We ran ωB97X-D3(BJ) on the gas-phase abstraction TS for ScBr3 + H → ScBr2 + HBr (doublet path) and found that its bond-breaking Sc···Br distance is 2.74 Å, its Mayer bond order (MBO) of the Sc–Br bond being broken is 0.40, its length of the developing hydrogen–bromine bond is 1.44 Å and its BO_Mayer(H–Br) of the forming bond is 0.89.

When the gas-phase ligand-exchange reaction ScBr3 + Si2H6 → ScHBr2 + SiH3SiH2Br is calculated with ωB97X-D3(BJ), the r(Sc–Br) of the reacting bond in the first reactant is 2.41 Å, the MBO(Sc–Br) for the reacting bond in the first reactant is 1.12, the net charge on the Sc atom in reactant 1 by Hirshfeld partitioning is 0.59 e, the Si–H bond length (reacting bond, second reactant) is 1.49 Å, the Si–H Mayer bond order in the second reactant (reacting bond) is 0.95 and the Si Hirshfeld charge (reaction site, second reactant) is 0.2 e.

When the gas-phase conversion of ScBr3 to Sc(SiH3)Br2 via silylation by Si2H6 with release of SiH3Br is calculated with ωB97X-D3(BJ), the r(Sc–Br) of the reacting bond in the first reactant is 2.41 Å, the MBO(Sc–Br) for the reacting bond in the first reactant is 1.12, the net charge on the Sc atom in reactant 1 by Hirshfeld partitioning is 0.59 e, the reactive silicon–silicon bond length in the second reactant is 2.33 Å, the Si-Si Mayer bond order (reacting bond, second reactant) is 0.95 and the Si Hirshfeld charge (reaction site, second reactant) is 0.2 e.